Formula, Symmetry, Method, Lowest Γ-point phonon frequency excluding acoustic modes (imaginary reported as negative) [1/cm]
TiTaSi₂, No. 25, DFT-LDA, 112.6